{"formula": "rhombohedral RbK2Cu3As2", "sg": "R-3m", "case": "Ge-on-As substitution, 1 in 8", "xc": "r2SCAN", "calculated widest gap near the Fermi level [eV]": 0.874, "calculated gap between filled and empty levels [eV]": 0.000}
{"formula": "Janus SnSSe", "sg": "P3m1", "xc": "r²SCAN+D3(BJ)", "hole mass (harmonic mean over directions) [m_e]": 0.695}